DFT results

Task: estimate the r2SCAN meta-GGA result for rhombohedral CuNiMn$_{2}$Sb$_{2}$ in R3m.
Answer: saturation magnetization 0.98 T and spin polarization at the Fermi level 99 %

Task: estimate the r2SCAN+rVV10 result for rhombohedral NbSeI in R3m.
Answer: elastic shear modulus 28.1 GPa, elastic modulus 70.1 GPa, Poisson's ratio (μ) 0.25, ρ 6.24 g/cm3, bulk modulus B 45.9 GPa and Ranganathan–Ostoja-Starzewski anisotropy index 0.18

Q: What does r2SCAN meta-GGA give for orthorhombic ordered VW$_{1.5}$Mo$_{1.5}$ in Immm?
A: The V 3d projected DOS at the Fermi level (states/eV per V atom) is 0.65, the W 5d projected DOS at the Fermi level (states/eV per W atom) is 0.29 and the Mo 4d projected DOS at the Fermi level (states/eV per Mo atom) is 0.31.

Q: What does r2SCAN meta-GGA give for tetragonal PdRhY$_{2}$ in P4/mmm?
A: The elastic stiffness constant C$_{11}$ is 155 GPa, the elastic stiffness constant C$_{12}$ is 82.0 GPa, the elastic stiffness constant C$_{13}$ is 83.3 GPa, the elastic stiffness constant C$_{33}$ is 149 GPa, the elastic stiffness constant C$_{44}$ is 33.5 GPa and the elastic stiffness constant C$_{66}$ is 40.0 GPa.

Task: estimate the r2SCAN meta-GGA result for rhombohedral YCa$_{2}$SbO$_{6}$ in R3.
Answer: bulk modulus K 143 GPa

Task: estimate the r2SCAN meta-GGA result for orthorhombic Pd$_{2}$Mg$_{5}$Y in Immm.
Answer: bulk modulus K 62 GPa

Task: estimate the r2SCAN meta-GGA result for monoclinic Rh$_{2}$NiTe$_{4}$ in C2/m.
Answer: n(Te 5p) per atom summed over filled states 4.1 and Te 5p-band center vs. E$_{F}$ (occupied states) -3.93 eV

Q: What does r2SCAN+SOC give for orthorhombic Ag$_{2}$S$_{3}$ in Fdd2?
A: The spin-splitting energy ΔE (VB) is 0.00 meV and the energy separation of the spin-split conduction bands is 0.00 meV.

Q: What does r2SCAN+rVV10 give for C14H14AgN5O3 in P2/c, No. 13?
A: The energy above the ground-state hull is 362 meV/atom, the E$_{coh}$ per atom is 4.80 eV/atom and the ρ is 1.87 g/cm3.

Task: estimate the r2SCAN meta-GGA result for monoclinic PtPd$_{3}$Si$_{4}$ in Pm.
Answer: ε″ (interband, 0.5 eV) 33, ε″ (interband, 0.75 eV) 19, ε″ (interband, 1 eV) 15, ε″ (interband, 1.25 eV) 13, ε″ (interband, 1.5 eV) 13 and ε″ (interband, 2 eV) 15

Q: What does r2SCAN meta-GGA give for Y2CuAu4Ga3 in P-4m2?
A: The electric field gradient V$_{zz}$ at Y is 2.55 ×10²¹ V/m², the electric field gradient asymmetry η at the yttrium nucleus is 0.22, the electric field gradient V$_{zz}$ at Cu is 0.34 ×10²¹ V/m², the electric field gradient asymmetry η at the copper nucleus is 0.00, the abs(C$_{Q}$) for Cu is 1.82 MHz and the frequency of the uppermost Cu NQR line is 0.911 MHz.

Task: estimate the r2SCAN+U result for triclinic TiCu$_{3}$F$_{8}$ in P1.
Answer: n(Cu 3d) per atom summed over filled states 9.6, centroid of the occupied Cu 3d PDOS (E$_{VBM}$ = 0) -2.17 eV, n(Ti 3d) per atom summed over filled states 1.7, centroid of the occupied Ti 3d PDOS (E$_{VBM}$ = 0) -6.58 eV, n(F 2p) per atom summed over filled states 5.6 and centroid of the occupied F 2p PDOS (E$_{VBM}$ = 0) -5.54 eV